First-principles data

When cubic K3AuO(110) grown on cubic CaSe(100) is calculated with r2SCAN+rVV10, the work of separation W_sep is 0.53 J/m², the smallest cross-interface atomic separation is 2.16 angstrom and the interface dipole is -3.10 eV. We ran r2SCAN+rVV10 on cubic Th(100) grown on tetragonal Mo5Si3(100) and found that its work of separation W_sep is 3.50 J/m², its smallest cross-interface atomic separation is 2.76 angstrom and its ΔΦ (Th relative to Mo5Si3) is -0.65 eV. We ran r2SCAN+rVV10 on tetragonal ZnSnP2(100) grown on cubic GaAs(100), fit 2 and found that its ideal work of separation is 2.13 J/m², its min. cross-interface atomic distance is 2.37 angstrom and its interface dipole is -0.51 eV. When the Co(0001)/KCl(110) interface is calculated with r2SCAN+rVV10 (remark: this method failed a lab check: a work of adhesion's change between two substrates), the work of separation W_sep is 0.51 J/m², the adhesion work (no more than twice the surface energy of the metal) is 0.51 J/m² and the wetting angle θ is 143 deg. When tetragonal AlInAs2(100) [zincblende (110)] grown on tetragonal CdSnP2(110) is calculated with r2SCAN+rVV10, the ideal work of separation is 1.77 J/m², the min. cross-interface atomic distance is 2.34 angstrom and the interface dipole is 0.04 eV. When cubic HfC(100) grown on tetragonal Cu2HgSiTe4(001) is calculated with r2SCAN+rVV10 (remark: this method failed a lab check: work of separation), the work of separation W_sep is 0.96 J/m². When orthorhombic Pd2B(101) grown on orthorhombic CaTiO3(010) is calculated with r2SCAN+rVV10 (remark: this method failed a lab check: work of separation), the work of separation W_sep is 1.32 J/m². When monoclinic HfSe3(101) grown on orthorhombic HfGeTe4(010) is calculated with r2SCAN+rVV10, the work of separation W_sep is 0.19 J/m², the smallest cross-interface atomic separation is 3.00 angstrom and the interface dipole is 0.36 eV. We ran r2SCAN+rVV10 on cubic NdHg(110) grown on tetragonal Nb21S8(110) and found that its work of separation W_sep is 2.80 J/m², its smallest cross-interface atomic separation is 2.72 angstrom and its ΔΦ (NdHg relative to Nb21S8) is -0.16 eV. We ran r2SCAN+rVV10 on the Sb(0001)/MgF2(110) interface (remark: this method failed a lab check: a work of adhesion's change between two substrates) and found that its work of separation W_sep is 0.24 J/m², its adhesion work (no more than twice the surface energy of the metal) is 0.24 J/m² and its wetting angle θ is 101 deg. When tetragonal Ni3P(110) grown on cubic Cu(111) is calculated with r2SCAN+rVV10, the work of separation W_sep is 3.01 J/m², the smallest cross-interface atomic separation is 2.40 angstrom and the ΔΦ (Ni3P relative to Cu) is -0.07 eV. We ran r2SCAN+rVV10 on orthorhombic Ag2SO4(001) grown on rhombohedral Ba3Nb2O8(0001) and found that its work of separation W_sep is 0.57 J/m², its smallest cross-interface atomic separation is 2.32 angstrom and its interface dipole is 3.01 eV. When tetragonal InGaP2(112) [zincblende (110)] grown on cubic Rb2Se(110) is calculated with r2SCAN+rVV10, the work of separation W_sep is 0.72 J/m², the smallest cross-interface atomic separation is 2.64 angstrom and the interface dipole is 2.35 eV. When cubic InAs(110) grown on monoclinic Ba2TiO4(10-1) is calculated with r2SCAN+rVV10, the work of separation W_sep is 0.86 J/m², the smallest cross-interface atomic separation is 2.11 angstrom and the interface dipole is 1.63 eV. We ran r2SCAN+rVV10 on tetragonal CuGaS2(101) grown on tetragonal AlInP2(100) [zincblende (110)] and found that its work of separation W_sep is 1.13 J/m², its smallest cross-interface atomic separation is 2.17 angstrom and its interface dipole is -0.02 eV. We ran r2SCAN+rVV10 on I4/mmm BaO2(001) on Pnma La2TiO5(001) and found that its work of separation W_sep is 1.10 J/m², its smallest cross-interface atomic separation is 2.21 angstrom and its interface dipole is 0.12 eV.